{"compound": "F-43m boron phosphide (110)/R-3m thallium bismuth telluride (10-14)", "method": "r2SCAN+rVV10 with HSE06 band edges", "barrier height for electrons going from TlBiTe2 to BP [eV]": 2.15}
{"compound": "F-43m boron nitride (110)/Fd-3m carbon(110), fit 2", "method": "r2SCAN+rVV10 with HSE06 band edges", "remark": "this method missed its lab check", "barrier height for electrons going from C to BN [eV]": -1.08}
{"compound": "Fm-3m SrF2(110) on F-43m GaAs(110)", "method": "r2SCAN+rVV10", "remark": "this method missed its lab check", "barrier height for electrons going from GaAs to SrF2 [eV]": 1.31}
{"compound": "I-42d copper aluminum diselenide (110)/I-42d copper indium sulfide (110), fit 2", "method": "r2SCAN+rVV10", "remark": "this method missed its lab check", "barrier height for electrons going from CuInS2 to CuAlSe2 [eV]": 1.19}